A slab cut parallel to the (10-10) plane of Pt2Fe (about 13 Å thick, with Cr for the outermost Fe) was studied in DFT-PBEsol, where its mean distance to the nearest neighbour equals 2.592 Å, its height between the outermost atoms equals 10.92 Å and its distance from a replaced site to the nearest atom of the rest of the film equals 2.541 Å.